We ran r2SCANh on triclinic Ga17O16(AsPO6)(AsO4)5 (No. 1) and found that its formation energy is -1.81 eV/atom.
We ran DFT-r2SCAN on monoclinic zinc metagermanate (ZnGeO3) (No. 15) and found that its formation energy is -1.74 eV/atom.
When La4AgTe3 (P2/c) is calculated with r2SCAN+rVV10, the formation energy is -1.40 eV/atom.
We ran r2SCAN+rVV10 on rhombohedral Ba2RhGa (No. 160) and found that its formation energy is -0.46 eV/atom.
We ran DFT-HSE06 on cubic AcGaO3 (No. 221) and found that its formation energy is -2.78 eV/atom.
We ran r2SCAN+rVV10 on cubic barium metaplumbate (No. 221) and found that its formation energy is -1.97 eV/atom.
When Sr15Ni16VO48 (P1) is calculated with r2SCAN+U, the formation energy is -1.83 eV/atom.
When monoclinic La7InAl7ZrO24 (No. 8) is calculated with r2SCANh, the formation energy is -3.44 eV/atom.